vacuum-separated HfO₂ (001) slab containing 6 cation planes and constructed from the non-centrosymmetric orthorhombic structure (space group Pca2_1), polar axis [001], 1 HF added to each side of the 26 Å² surface cell, positive and negative refer to the as-cut polarization / HSE06 on r²SCAN+rVV10 geometries (remark: not checked against measurements; the film left that phase as it relaxed, and what it became depends on the search; sensitive to the arrangement of H; the k-mesh can miss a band edge) / IE (positive polar face): 8.11 eV / ionization energy of the negative polar surface: 7.00 eV / electron affinity (positive polarization face): 2.68 eV / electron affinity E_vac − E_C on the side with negative bound polarization charge: 1.57 eV / calculated bandgap energy (counting any surface states): 5.4 eV
amorphous In-Ga-Zn-O (In:Ga:Zn = 2:1:1), O atom (bonded to 2 In and 1 Ga; to 2 In, 1 Ga and 1 Zn without the defect; 3.84 Å from the defect) at interstitial H (charge +1; as a hydroxyl; nearest metals In at 2.6 Å, Ga at 2.6 Å, In at 2.6 Å, Ga at 2.6 Å and In at 2.9 Å) / LAK on r²SCAN geometries (remark: such values missed their lab check; a learned potential made the glass; includes a lasting rearrangement of the glass) / ¹⁷O quadrupolar coupling constant C_Q: 5.30 MHz
amorphous Al2O3 with 7.2 OH per nm², reaction [C5H7O2]* + Mo(PhEt)2 → [C5H7O2]Mo(PhEt)* + PhEt (Mo(PhEt)2 = bis(ethylbenzene)molybdenum) at a full inhibitor layer of acetylacetone (enol) (bound by Hacac + OH* → C5H7O2* + H2O; 3.6 per nm²), 1.11 nm² cell, gas at 10 Pa / transition-state theory on rev-vdW-DF2//r²SCAN+rVV10 (remark: not checked against measurements; crowded by its periodic images; from a constrained structure, not a true saddle; one patch of a glass that a learned potential made; the slab has a lower form; the top may be a constrained point on the way into the layer; the true top may be higher; with estimated vibrations) / log10 of the net rate per site in s⁻¹ at 150 °C, for this reaction in the absence of competing ones: -23.6 / log10 of the net rate per site in s⁻¹ at 250 °C, for this reaction in the absence of competing ones: -19.5 / log10 of the net rate per site in s⁻¹ at 350 °C, for this reaction in the absence of competing ones: -16.8
SiF₃N(CH₃)₂ on Ni/Si-terminated NiSi(111) / r²SCAN+rVV10//rev-vdW-DF2 (remark: the same calculation in rev-vdW-DF2 missed its lab check) / E_ads (negative if bound): -0.88 eV / formation energy against CH₄(g), NH₃(g), SiH₄(g), HF(g) and H₂(g): -3.53 eV
HfZrO4 (Pc), C on O's site next to C on O's site, polar orthorhombic phase, Hf and Zr in alternate (001) planes, charge -2, on the O site with 2 Hf at 2.12 to 2.24 Å and 2 Zr at 2.15 to 2.26 Å and the O site with 2 Zr at 2.03 to 2.16 Å and 1 Hf at 2.13 Å / r²SCAN / Bader charge of one Zr atom 2.0 Å from the defect center: 2.41 e / Bader charge of one Hf atom 2.1 Å from the defect center: 2.43 e / Bader charge of one Zr atom 2.4 Å from the defect center: 2.53 e / q_Bader(O) averaged over 2 atoms 2.6 Å from the defect center: -1.33 e / Bader charge of one Zr atom 2.9 Å from the defect center: 2.42 e / Bader charge of one Hf atom 3.0 Å from the defect center: 2.55 e
W(NtBu)2(NMe2)2 adsorbed on amorphous InGaZnO4 with 6.9 OH per nm², molecular adsorption, coverage 0.43 nm⁻² / r²SCAN+rVV10 (remark: partly dissociated, with a bond stretched by over 18%; one small patch, and a learned potential made the glass; the surface is metastable, as it has a lower form; a bond of the surface opens) / shortest adsorbate–surface W–O distance: 2.01 angstrom / shortest adsorbate–surface N–Ga distance: 1.94 angstrom / shortest hydrogen bond donated by surface O-H groups, H···N distance: 1.88 angstrom / largest adsorption-induced change in W-N bond length: 0.401 angstrom / largest adsorption-induced change in C-N bond length: 0.030 angstrom
amorphous In-Ga-Zn-O (In:Ga:Zn = 5:1:6), O atom (bonded to 1 Ga and 3 Zn; 3.61 Å from the defect) at interstitial H (charge -1; as a hydroxyl; nearest metals Zn at 2.3 Å, Zn at 2.4 Å, Zn at 2.8 Å, Zn at 2.8 Å and In at 2.8 Å) / HSE06 on r²SCAN geometries (remark: such values missed their lab check; a learned potential made the glass; it may ionize in a larger cell; metals trap two of the electrons, and in HSE06 such forms are almost never as stable as charge +1; includes a lasting rearrangement of the glass) / ¹⁷O quadrupolar coupling constant C_Q: -3.44 MHz
(10-10) surface of GaN with one OH bonded to each outermost gallium atom and one H to each outermost nitrogen atom, etch step *NH + HCl(g) → Cl (on 1 Ga) + *NH-H (HCl splitting its H-Cl bond), in-plane cell area of 0.99 nm² / r²SCAN+rVV10 / bond length d_N–H in the product for the bond formed in the reaction: 1.02 angstrom
clean Ru(0001), bis(cyclopentadienyl)dihydridomolybdenum adsorbed, at a gas pressure of 10 Pa, in a 1.01 nm² simulation cell / transition-state theory on r²SCAN+rVV10 (remark: crowded by its periodic images; the adsorbed molecule has a nearly broken bond) / common logarithm of the fraction of sites occupied by the intact molecule at equilibrium at 250 °C, disregarding reactions: 0.0
Ti(CH₃)Br₃* → TiBr₃* + CH₃* step on the Al-terminated (110) facet of γ-TiAl / optB88-vdW//rev-vdW-DF2 (remark: the same calculation in rev-vdW-DF2 missed its lab check) / forward barrier E_a,fwd, referenced to the adsorbed reactant: 0.62 eV
cubic Ag (Fm-3m), intrinsic SF on (111), compressed by 3% perpendicular to the plane, with the work term for that constant stress included / r²SCAN (remark: not checked against measurements) / planar fault energy: 29.3 mJ/m²
thermal ALD of NbSi2 on Si-terminated NbSi2(10-12) from Nb(CH3)3Cl2, then SiH2Cl2, doses: 10 Pa for 2 s then 100 Pa for 10 s, with 5 s purges / a mean-field microkinetic model on rev-vdW-DF2 (worse than guessing on published processes) (remark: this model missed its lab check; the model has no sink for the precursor's carbon, so any that stays limits growth; some by-products' volatility is assumed; whether it grows is reversed if a metal atom can join or leave the film with one halogen; saturation is unsure, as dense layers rebuild the surface; self-limited growth) / net growth per cycle (GPC) of Nb at 400 °C: 0.81 atoms/nm² / net growth per cycle (GPC) of Si at 400 °C: 1.6 atoms/nm²
gas-phase dissociation GeH2(OMe)⁺ → GeH2 + OCH3⁺ (rearranged) / ωB97M-V//ωB97X-D3(BJ) (remark: not checked against measurements) / ΔE of dissociation at 0 K: 2.43 eV
zinc-blende GaAs (F-43m), Er on Ga's site, neutral / r²SCAN / distance between Er and its 4 nearest As neighbours: 2.69 angstrom / radial force constant k_r between Er and each of its 4 nearest As neighbours: 7.5 eV/Å²
*CH₂C(C)O → *CHC(C)O + *H over Rh(211) / rev-vdW-DF2 / transition-state C–H bond length for the bond being broken: 1.59 angstrom / magnitude of the imaginary frequency at the transition state in the rigid-slab approximation: 812 1/cm / net adsorbate charge at the transition state from Bader analysis: -0.59 e / ZPE correction to E_a,fwd: -0.15 eV
association complex formed by SnCl₂ and Zn(C₂H₅)₂ in the gas phase before they exchange ligands to yield Sn(C₂H₅)Cl and Zn(C₂H₅)Cl, S = 0 / PBE0-D3(BJ)//ωB97X-D3(BJ) (remark: not checked against measurements) / H(298 K) − ΣH(free reactants, 298 K): -37.7 kJ/mol